Calculated properties

formula	space group	theory	K_0 [GPa]
LiGdAg15Al7B8O32	P1	r²SCAN	147
ordered Ge₀.₂₅Si₀.₇₅C	I4̄2m, tetragonal	r²SCAN	218
CaOs2Ge2	I4/mmm	GGA-PBEsol	135
Cs₂MgBr₄	Pnma, orthorhombic	r2SCAN+rVV10	13
Sn₃O₂F₂	Pbcn, orthorhombic	r2SCAN+rVV10	27
Ga₅Al₃SiO₁₄	Cm, monoclinic	r²SCAN	194
Cu₂W₄O₁₁Te₂	Ccce, orthorhombic	r²SCAN	101
Pb₂Sb₃O₉Br	P3̄, trigonal	r2SCAN+rVV10	50
Pt₃Ge₂	Pnma, orthorhombic	r²SCAN	186
Ti4Ir2Au2Zn	I4/mmm	r²SCAN	169
Li₃Sn	Fm3̄m, cubic	r²SCAN	30
Ga2Al4CrV4SiO24	P1	r²SCAN	107